r²SCAN+rVV10 with HSE06 band edges run on SrTiN2(001) (P4/nmm)/ZnTe(100) (F-43m) heterostructure finished: VBO (SrTiN2 − ZnTe) = -0.342 eV, CBO (SrTiN2 − ZnTe) = -0.459 eV
r²SCAN+rVV10 run on Al2O3(01−12) (corundum type)–Ru(0001) interface finished: equilibrium interface separation deq = 2.06 Å
PBEsol run on Zr2IrZn (Fm-3m, #225) finished: modulus of rigidity = 22 GPa, modulus of elasticity in tension = 64 GPa
r²SCAN+rVV10 run on C2/m Nb2Se(001) on C2/m AlWO4(20-1) finished: shortest film–substrate distance = 2.05 Å, interfacial dipole = -1.31 eV
r²SCAN run on Li2Cu3 (P-1), (001) surface finished: surface formation energy = 0.93 J/m²
r²SCAN+rVV10 with HSE06 band edges run on R-3c LaAlO3(11-20) on F-43m AlSb(110) finished: VBO (LaAlO3 − AlSb) = -3.73 eV, CBO (LaAlO3 − AlSb) = -0.0425 eV
r²SCAN+rVV10 with HSE06 band edges run on Zn2V2O7(111) (C2/m) covered by SmRh(100) (Pm-3m) (remark: this method failed a lab check: a barrier's change between two metals on one substrate; 4f levels left out) finished: n-type Schottky barrier = 0.340 eV, p-type Schottky barrier = 3.11 eV
r²SCAN+rVV10 run on Pm-3m TmAu(111) on P-6m2 WC(11-20) finished: work of separation (WoS) = 3.13 J/m², shortest film–substrate distance = 2.31 Å, contact potential difference = -2.05 eV
r²SCAN+rVV10 with HSE06 band edges run on Ca2Sn(001) (Pnma) covered by YSi2(101) (I41/amd) (remark: this method failed a lab check: a barrier's change between two metals on one substrate) finished: n-type Schottky barrier = 0.483 eV, p-type Schottky barrier = -0.103 eV
r²SCAN+rVV10 run on Ag(111) (Fm-3m) on ZnP2(001) (P43212) (remark: this method failed a lab check: work of separation) finished: work of separation (WoS) = 1.15 J/m²
r²SCAN+rVV10 run on Pm-3m NbRh3(100) on I-42d CuAlTe2(001) finished: shortest film–substrate distance = 2.45 Å, interfacial dipole = -0.0236 eV
r²SCAN+rVV10 with HSE06 band edges run on P42/nmc HgI2(001) on R-3c AlF3(01-12) finished: VBO (HgI2 − AlF3) = 7.18 eV, CBO (HgI2 − AlF3) = -1.79 eV
r²SCAN+rVV10 run on BeTe(110) (F-43m) on BaCu2O2(101) (I41/amd), lattice match 3 finished: work of separation (WoS) = 0.552 J/m², shortest film–substrate distance = 1.43 Å, interfacial dipole = 1.24 eV
r²SCAN+rVV10 with HSE06 band edges run on I41/amd YVO4(100) on Fm-3m Cs2TeCl6(111) finished: VBO (YVO4 − Cs2TeCl6) = -0.919 eV, CBO (YVO4 − Cs2TeCl6) = 0.347 eV
r²SCAN+rVV10 run on Fm-3m RbCl(110) on I-42d AgInS2(110) finished: work of separation (WoS) = 0.410 J/m², shortest film–substrate distance = 2.53 Å, interfacial dipole = -1.98 eV
r²SCAN+rVV10 run on Rb2Se(110) (Fm-3m) on CuGaSe2(110) (I-42d) finished: work of separation (WoS) = 0.707 J/m², shortest film–substrate distance = 2.36 Å, interfacial dipole = -2.26 eV
HSE06 with r²SCAN's spin-orbit shift run on bilayer with BN on top of BiTeCl finished: calculated energy gap of BiTeCl = 1.54 eV, calculated energy gap of BN = 5.65 eV
r²SCAN+rVV10 with HSE06 band edges run on AlGaAs2(100) (P-4m2) [zincblende (110)]/PbSe(100) (Fm-3m) heterostructure finished: VBO (AlGaAs2 − PbSe) = 0.240 eV, CBO (AlGaAs2 − PbSe) = 1.68 eV
r²SCAN+rVV10 run on GeS(100) (Pnma) on SnO2(110) (P42/mnm) finished: work of separation (WoS) = 0.663 J/m², shortest film–substrate distance = 2.01 Å, interfacial dipole = -1.19 eV
r²SCAN+rVV10 with HSE06 band edges run on SiSe2(010) (Ibam)/MoTe2(0001) (P63/mmc) heterostructure, lattice match 2 finished: VBO (SiSe2 − MoTe2) = -1.24 eV, CBO (SiSe2 − MoTe2) = 0.210 eV
r²SCAN+rVV10 with HSE06 band edges run on Ba2OTe(001) (P4/nmm)/SiC(100) (F-43m) heterostructure finished: VBO (Ba2OTe − SiC) = -0.161 eV, CBO (Ba2OTe − SiC) = 0.0305 eV
r²SCAN+rVV10 run on Fm-3m Au(110) on I41/amd ThCl4(101) (remark: this method failed a lab check: work of separation) finished: work of separation (WoS) = 0.472 J/m²
r²SCAN+rVV10 with HSE06 band edges run on bilayer with WS2 on top of SnS2 finished: CBO (WS2 − SnS2) = 1.11 eV
r²SCAN+rVV10 run on Cu(100) (Fm-3m) on ZrSiS(001) (P4/nmm) finished: work of separation (WoS) = 1.48 J/m², shortest film–substrate distance = 2.35 Å, contact potential difference = -0.140 eV